Within r2SCAN molecular dynamics, one impact of a neutral 50 eV Ar atom on α-quartz SiO₂(0001) with 9.7 geminal silanols per nm², after adding 5.6 HF per nm² (incident along the normal, aimed at a point 0.1 Å from the highest Si atom, on a line that passes 0.63 Å from O 3.1 Å above the top and 0.63 Å from H 2.6 Å above the top, slab at 0 K, depths below the host's highest atom, negative above it) (remark: one trajectory, not a mean) is found to have a depth of the impinging particle after 25.7 fs of simulation time of -3.20 Å, a depth of the impinging particle after 33.1 fs of simulation time of -2.65 Å, a depth of the impinging particle after 48.7 fs of simulation time of -1.63 Å, a depth of the impinging particle after 99 fs of simulation time of -0.74 Å, a depth of the impinging particle after 202.9 fs of simulation time of -1.73 Å and a depth of the impinging particle after 243.6 fs of simulation time of -2.81 Å.

One impact of a neutral 25 eV Cl atom on F-terminated Si(100)-(2×1) (one F per dimer atom) (incident along the normal, aimed at a point 0.1 Å from the highest Si atom, on a line that passes 0.59 Å from F 1.5 Å above the top and 0.10 Å from Si at the top, slab at 0 K, depths below the host's highest atom, negative above it) was studied in r2SCAN molecular dynamics (remark: one trajectory, not a mean), where its depth of the impinging particle after 0.8 fs of simulation time equals -4.68 Å, its depth of the impinging particle after 6.2 fs of simulation time equals -4.05 Å, its depth of the impinging particle after 11.6 fs of simulation time equals -3.42 Å, its depth of the impinging particle after 17.3 fs of simulation time equals -2.79 Å, its depth of the impinging particle after 21 fs of simulation time equals -2.44 Å and its depth of the impinging particle after 25.3 fs of simulation time equals -2.13 Å.